{"formula": "Zr6Pd16Ge7", "sg": "Fm-3m", "xc": "DFT (r2SCAN)", "formation energy [eV per atom]": -0.71}
{"formula": "hafnium telluride Hf5Te2", "sg": "#139", "xc": "r²SCAN+D4", "formation energy [eV per atom]": -0.47}
{"formula": "KYPt4", "sg": "F-43m", "xc": "DFT (r2SCAN)", "formation energy [eV per atom]": -0.75}
{"formula": "ordered BeSe0.5S0.5", "sg": "#122", "xc": "HSE06+D3", "formation energy [eV per atom]": -1.06}
{"formula": "Zn5Re2N8", "sg": "P-4", "xc": "DFT (r2SCAN)", "formation energy [eV per atom]": -0.14}
{"formula": "cobalt aluminum oxide CoAlO3", "sg": "#161", "xc": "DFT (r2SCAN)", "formation energy [eV per atom]": -2.31}
{"formula": "strontium magnesium germanide Sr4Mg20Ge15", "sg": "#83", "xc": "DFT (r2SCAN)", "formation energy [eV per atom]": -0.40}
{"formula": "thallium indium oxide Tl3InO6", "sg": "#206", "xc": "hybrid DFT (HSE06)", "formation energy [eV per atom]": -0.85}
{"formula": "ZnCdSeS", "sg": "#29", "xc": "DFT (r2SCAN)", "formation energy [eV per atom]": -0.84}
{"formula": "Co4Ge", "sg": "R-3m", "xc": "DFT (r2SCAN)", "formation energy [eV per atom]": -0.01}
{"formula": "niobium molybdenum sulfide NbMo6S8", "sg": "#1", "xc": "DFT (r2SCAN)", "formation energy [eV per atom]": -0.82}
{"formula": "NbBiCe2Ba4O12", "sg": "#148", "xc": "DFT (r2SCAN)", "formation energy [eV per atom]": -3.04}